{"compound": "CrNi3Rh12", "space_group": "P4/mmm", "method": "r²SCAN", "magnetisation μ0M [T]": 0.31, "degree of spin polarisation at the Fermi energy [%]": -30}
{"compound": "MnV3S8", "space_group": "P63mc", "method": "r²SCAN", "magnetisation μ0M [T]": 0.32, "degree of spin polarisation at the Fermi energy [%]": 99}